formula; symmetry; system; method; remark; result
baddeleyite (zirconium oxide); -; pair made of O-site Cl and O-site C (Cl_O–C_O); PBE0; a level of C_O–Cl_O may be missing; "transition level (+4/+3) above Ev 3.00 eV; transition level (+3/−1) above Ev 3.23 eV; double acceptor level (−1/−2) above Ev 5.56 eV"
Bi₃Ga₅O₁₂; Ia3̄d; Bi-site Pb (Pb_Bi); DD-RSH-CAM; -; "transition level (+1/−1) above Ev 1.62 eV; transition level (+1/−1) below Ec 3.54 eV"
Mg₂Mo₃O₈; P6₃mc; O-site N (N_O), 2a site at (0, 0, 0.05); hybrid DFT (HSE06); -; "donor level (+1/0) above Ev 0.86 eV; donor level (+1/0) below Ec 2.12 eV; acceptor level (0/−1) above Ev 1.45 eV; acceptor level (0/−1) below Ec 1.53 eV"
Cu₂MgSiSe₃S; Cm; Se vacancy (V_Se), 2a site at (0.64, 0, 0.23); DD-RSH-CAM; -; "transition level (+2/0) above Ev 0.95 eV; transition level (+2/0) below Ec 1.91 eV; acceptor level (0/−1) above Ev 2.29 eV; acceptor level (0/−1) below Ec 0.57 eV; double acceptor level (−1/−2) above Ev 2.53 eV; double acceptor level (−1/−2) below Ec 0.32 eV"
3C-gallium(III) phosphide; -; pair made of the P vacancy and Ga-site Zn (V_P–Zn_Ga); DFT (r2SCAN); -; "transition level (+2/0) above Ev 0.17 eV; acceptor level (0/−1) above Ev 1.20 eV; double acceptor level (−1/−2) above Ev 1.41 eV"
SrAg₂SiS₄; I222; Ag vacancy (V_Ag); DD-RSH-CAM; -; "acceptor level (0/−1) above Ev 0.04 eV; acceptor level (0/−1) below Ec 2.22 eV"
GaVO4; C2/m; interstitial H; hybrid DFT (HSE06); -; "donor level (+1/0) above Ev 2.40 eV; donor level (+1/0) below Ec 1.31 eV"
AlWO₄; C2/m; O-site F (F_O), on the 8j site with fractional coordinates 0.15, 0.25, 0.3; r2SCAN with HSE06 band edges; further charges may be stable; "donor level (+1/0) above Ev 1.59 eV; donor level (+1/0) below Ec 0.75 eV"
TiSi2O6; C2/c; Ti vacancy; hybrid DFT (HSE06); -; "double donor level (+2/+1) above Ev 0.40 eV; double donor level (+2/+1) below Ec 4.81 eV; double acceptor level (−1/−2) above Ev 3.74 eV; double acceptor level (−1/−2) below Ec 1.48 eV; transition level (−2/−4) above Ev 3.95 eV; transition level (−2/−4) below Ec 1.26 eV"
SrCa(CO3)2; Pmc21; Li on Sr's site; DD-RSH-CAM; further charges may be stable; "acceptor level (0/−1) above Ev 2.60 eV; acceptor level (0/−1) below Ec 6.84 eV"
Rb₂Li₂SiO₄; P1̄; Si vacancy (V_Si); r2SCAN with HSE06 band edges; further charges may be stable; "double donor level (+2/+1) above Ev 0.72 eV; double donor level (+2/+1) below Ec 5.01 eV; donor level (+1/0) above Ev 1.70 eV; donor level (+1/0) below Ec 4.03 eV; acceptor level (0/−1) above Ev 2.48 eV; acceptor level (0/−1) below Ec 3.25 eV"
low-temperature monoclinic BaBiO3; P21/c; O vacancy, site 4e at 0.21 0.73 0.46; hybrid DFT (HSE06); further charges may be stable; "transition level (+2/0) above Ev 0.29 eV; transition level (+2/0) below Ec 0.41 eV"